r²SCAN predicts that TiNi<sub>2</sub>B<sub>4</sub> [No. 71] has a calculated band gap of 0.0 eV.
LDA+SOC predicts that CaLaIrCo [No. 38] has a density of states within about 0.2 eV of the Fermi level of 0.853 states/eV per atom, a largest spin moment on one atom of 0.450 μB and a largest orbital moment on one atom, in size of 0.048 μB.
N12 gives Sc2CuGe3 [P-6m2] a volume of 16 Å³ per atom.
PBEsol gives InAl<sub>2</sub>C [No. 166] (remark: without LO-TO splitting) a highest zone-center phonon frequency of 551 cm⁻¹.